Computed values

crystal; space group; system; theory; remark; lattice constant c [Å]
Ba5InAl5; P-6m2; Sn substituting for Al (4-fold site), 1 in 15; r²SCAN; doubtful; 11.35